Calculated properties

1. CePdAs(101̄2) [P6₃/mmc]: RPBE adsorption energy of O by RPBE -1.86 eV, adsorption energy of CO by RPBE -1.13 eV, adsorption energy of O less that of CO by RPBE -0.74 eV
2. Rb₂V₃O₈(100) [P4bm]: r2SCAN+U adsorption energy of CO on a metal or metalloid ion -0.19 eV
3. SrInGeH [P3m1]: r2SCAN+rVV10 formation energy -0.5 eV per atom
4. Pd₃Ag₄ [R3̄m]: DFT (r2SCAN) density 11.04 g/cm³, energy above competing phases 6 meV/atom, cohesive energy 3.46 eV/atom, states at Fermi level 0.43 per eV per atom